Simulation summary

formula	system	functional	remark	result
gas-phase reaction Hf(CH3O)(MeCp)2(CH3) + Si(NH2)4 → Hf(NHSi(NH2)3)(CH3O)(MeCp)(CH3) + MeCpH	second reactant: a molecular model of an amino group; surface modeled: silicon nitride; MeCpH: 1-methylcyclopentadiene	transition-state theory with Eckart tunneling on PW6B95-D3(BJ)//ωB97X-D3(BJ)	not checked against measurements; another of the model's groups binds in the highest saddle, which may lie too low	log₁₀ of the rate coefficient in cm³ molecule⁻¹ s⁻¹ at 100 °C in the high-pressure limit -27.8; log₁₀ of the rate coefficient in cm³ molecule⁻¹ s⁻¹ at 200 °C in the high-pressure limit -25.6; log₁₀ of the rate coefficient in cm³ molecule⁻¹ s⁻¹ at 300 °C in the high-pressure limit -24.0; log₁₀ of the rate coefficient in cm³ molecule⁻¹ s⁻¹ at 400 °C in the high-pressure limit -22.9
the gas-phase reaction HfCp2Cl2 + B(OH)(OSiH3)2 → Hf(OB(OSiH3)2)CpCl2 + CpH	second reactant: a molecular model of boron's hydroxyl; surface modeled: silica	transition-state theory with Eckart tunneling on ωB97M-V//ωB97X-D3(BJ)	not checked against measurements; part of the path wasn't followed, so the barrier may be higher	log₁₀ of the rate coefficient in cm³ molecule⁻¹ s⁻¹ at 100 °C in the high-pressure limit -26.1; log₁₀ of the rate coefficient in cm³ molecule⁻¹ s⁻¹ at 200 °C in the high-pressure limit -24.1; log₁₀ of the rate coefficient in cm³ molecule⁻¹ s⁻¹ at 300 °C in the high-pressure limit -22.8; log₁₀ of the rate coefficient in cm³ molecule⁻¹ s⁻¹ at 400 °C in the high-pressure limit -21.8
the gas-phase reaction Si(OCH3)3(CH2CH2CH3) + SiH(OSiH3)3 → Si(OCH3)2(CH2CH2CH3)(Si(OSiH3)3) + CH3OH	second reactant: a molecular model of a hydride; surface modeled: silica	transition-state theory with Eckart tunneling on PBE0-D3(BJ)//ωB97X-D3(BJ)	not checked against measurements	log₁₀ of the rate coefficient in cm³ molecule⁻¹ s⁻¹ at 100 °C in the high-pressure limit -49.2; log₁₀ of the rate coefficient in cm³ molecule⁻¹ s⁻¹ at 200 °C in the high-pressure limit -42.3; log₁₀ of the rate coefficient in cm³ molecule⁻¹ s⁻¹ at 300 °C in the high-pressure limit -37.8; log₁₀ of the rate coefficient in cm³ molecule⁻¹ s⁻¹ at 400 °C in the high-pressure limit -34.6
gas-phase addition of SiH$_4$ to MoO$_2$Cl$_2$ to form Mo(SiH$_3$O)(OH)Cl$_2$	-	transition-state theory with Eckart tunneling on PW6B95-D3(BJ)//ωB97X-D3(BJ)	not checked against measurements; needs a change of spin, so may be far slower; may be far slower at low pressure; a path in another spin may be far faster	log10 of the high-pressure-limit rate constant (cm³ molecule⁻¹ s⁻¹) for the singlet pathway at 100 °C -35.5; log10 of the high-pressure-limit rate constant (cm³ molecule⁻¹ s⁻¹) for the singlet pathway at 200 °C -31.0; log10 of the high-pressure-limit rate constant (cm³ molecule⁻¹ s⁻¹) for the singlet pathway at 300 °C -28.0; log10 of the high-pressure-limit rate constant (cm³ molecule⁻¹ s⁻¹) for the singlet pathway at 400 °C -25.8
the gas-phase ligand exchange SiCl(CH3)3 + SiH3N(CH3)2 → SiCl(CH3)2(N(CH3)2) + SiH3CH3	-	transition-state theory with Eckart tunneling on r²SCAN-D4//ωB97X-D3(BJ)	not checked against measurements	log₁₀ of the rate coefficient in cm³ molecule⁻¹ s⁻¹ at 100 °C in the high-pressure limit -41.7; log₁₀ of the rate coefficient in cm³ molecule⁻¹ s⁻¹ at 200 °C in the high-pressure limit -36.5; log₁₀ of the rate coefficient in cm³ molecule⁻¹ s⁻¹ at 300 °C in the high-pressure limit -33.0; log₁₀ of the rate coefficient in cm³ molecule⁻¹ s⁻¹ at 400 °C in the high-pressure limit -30.6
protolytic elimination of HF from GaF$_3$ + HCOOH to form Ga(HCOO)F$_2$ in the gas phase	-	transition-state theory with Eckart tunneling on ωB97M-V//ωB97X-D3(BJ)	this method missed its lab check on rates; in ωB97M-V at 300 °C it's limited by collisions, so only an upper bound; overstated, as the saddle lies below the reactants	log₁₀ of the rate coefficient in cm³ molecule⁻¹ s⁻¹ at 100 °C in the high-pressure limit -9.4; log₁₀ of the rate coefficient in cm³ molecule⁻¹ s⁻¹ at 200 °C in the high-pressure limit -9.4; log₁₀ of the rate coefficient in cm³ molecule⁻¹ s⁻¹ at 300 °C in the high-pressure limit -9.4; log₁₀ of the rate coefficient in cm³ molecule⁻¹ s⁻¹ at 400 °C in the high-pressure limit -9.6
protolytic elimination of HCl from WOCl$_4$ + CH$_3$OH to form WO(CH$_3$O)Cl$_3$ in the gas phase	-	transition-state theory with Eckart tunneling on CCSD(T)//ωB97X-D3(BJ)	the same calculation in ωB97M-V missed its lab check on rates; its basis overbinds saddles with such heavy atoms, so the barrier is probably too low	log₁₀ of the rate coefficient in cm³ molecule⁻¹ s⁻¹ at 100 °C in the high-pressure limit -13.5; log₁₀ of the rate coefficient in cm³ molecule⁻¹ s⁻¹ at 200 °C in the high-pressure limit -13.6; log₁₀ of the rate coefficient in cm³ molecule⁻¹ s⁻¹ at 300 °C in the high-pressure limit -13.7; log₁₀ of the rate coefficient in cm³ molecule⁻¹ s⁻¹ at 400 °C in the high-pressure limit -13.7
the gas-phase oxidative addition Ir(CH2CHCH2)(CO)3 + NH3 → IrH(CH2CHCH2)(NH2)(CO)3	-	transition-state theory with Eckart tunneling on PW6B95-D3(BJ)//ωB97X-D3(BJ)	the same calculation in ωB97M-V missed its lab check on rates; may be far slower at low pressure	log₁₀ of the rate coefficient in cm³ molecule⁻¹ s⁻¹ at 100 °C in the high-pressure limit -39.3; log₁₀ of the rate coefficient in cm³ molecule⁻¹ s⁻¹ at 200 °C in the high-pressure limit -33.8; log₁₀ of the rate coefficient in cm³ molecule⁻¹ s⁻¹ at 300 °C in the high-pressure limit -30.1; log₁₀ of the rate coefficient in cm³ molecule⁻¹ s⁻¹ at 400 °C in the high-pressure limit -27.5
gas-phase reaction CoCp(CO) + Si(OH)(NH2)3 → CoH(OSi(NH2)3)Cp(CO)	second reactant: a molecular model of a silanol on nitride; surface modeled: silicon nitride	transition-state theory with Eckart tunneling on r²SCAN-D4//ωB97X-D3(BJ)	not checked against measurements; needs a change of spin, so may be far slower	log10 of the high-pressure-limit rate constant (cm³ molecule⁻¹ s⁻¹) for the singlet pathway at 100 °C -22.4; log10 of the high-pressure-limit rate constant (cm³ molecule⁻¹ s⁻¹) for the singlet pathway at 200 °C -21.3; log10 of the high-pressure-limit rate constant (cm³ molecule⁻¹ s⁻¹) for the singlet pathway at 300 °C -20.5; log10 of the high-pressure-limit rate constant (cm³ molecule⁻¹ s⁻¹) for the singlet pathway at 400 °C -19.9
gas-phase reaction Hf(CH3O)3Cp + SiF(OH)(OSiH3)2 → Hf(OSiF(OSiH3)2)(CH3O)3 + CpH	second reactant: a molecular model of a silanol beside a fluoride; surface modeled: silica	transition-state theory with Eckart tunneling on PBE0-D3(BJ)//ωB97X-D3(BJ)	not checked against measurements	log₁₀ of the rate coefficient in cm³ molecule⁻¹ s⁻¹ at 100 °C in the high-pressure limit -21.4; log₁₀ of the rate coefficient in cm³ molecule⁻¹ s⁻¹ at 200 °C in the high-pressure limit -20.9; log₁₀ of the rate coefficient in cm³ molecule⁻¹ s⁻¹ at 300 °C in the high-pressure limit -20.4; log₁₀ of the rate coefficient in cm³ molecule⁻¹ s⁻¹ at 400 °C in the high-pressure limit -20.1
gas-phase abstraction reaction of ZrF$_4$ with CH$_3$ to give ZrF$_3$ and CH$_3$F	-	transition-state theory with Eckart tunneling on PW6B95-D3(BJ)//ωB97X-D3(BJ)	not checked against measurements	log₁₀ of the rate coefficient in cm³ molecule⁻¹ s⁻¹ at 100 °C in the high-pressure limit -37.4; log₁₀ of the rate coefficient in cm³ molecule⁻¹ s⁻¹ at 200 °C in the high-pressure limit -32.0; log₁₀ of the rate coefficient in cm³ molecule⁻¹ s⁻¹ at 300 °C in the high-pressure limit -28.5; log₁₀ of the rate coefficient in cm³ molecule⁻¹ s⁻¹ at 400 °C in the high-pressure limit -26.0
the gas-phase reaction C6H5NH2 + Si(OH)3(Si(OH)3) → SiH(OH)3 + Si(OH)3(NHC6H5)	second reactant: a molecular model of an oxygen vacancy, which is an Si-Si bond; surface modeled: silica	transition-state theory with Eckart tunneling on PW6B95-D3(BJ)//ωB97X-D3(BJ)	not checked against measurements; another path may be far faster	log₁₀ of the rate coefficient in cm³ molecule⁻¹ s⁻¹ at 100 °C in the high-pressure limit -32.0; log₁₀ of the rate coefficient in cm³ molecule⁻¹ s⁻¹ at 200 °C in the high-pressure limit -28.9; log₁₀ of the rate coefficient in cm³ molecule⁻¹ s⁻¹ at 300 °C in the high-pressure limit -26.8; log₁₀ of the rate coefficient in cm³ molecule⁻¹ s⁻¹ at 400 °C in the high-pressure limit -25.4